## C30H11Si59 glass (density 2.535 g/cm³)
r²SCAN results
remark: a learned potential made the glass
static dielectric constant: 14.949

## amorphous Al58Zr42 oxide
r²SCAN results
remark: a learned potential made the glass
static dielectric constant: 14.955